{"compound": "Mo3Sb", "space_group": "P4/nmm, no. 129", "system": "(001) surface plane", "method": "r2SCAN", "E_vac − EF [eV]": 4.8}